DFT results

wurtzite GaN (P63mc), Sb on N's site, charge +1, spin 1/2, about C1 symmetry, nucleus: Sb with 4 Ga at 2.40 to 2.48 Å, part of the defect and with the most spin; PBEsol on HSE06 geometries; quadrupole coupling eQVzz/h of ¹²¹Sb: -609 MHz; net spin on the atom (in its Voronoi cell): 0.328 electrons